Simulation summary

AM05 gives BaAl2ZrO6 (R32) a calculated band gap of 3.03 eV.
MS2 gives TaW3CN3 (Cm, No. 8) a calculated band gap of 0.00 eV.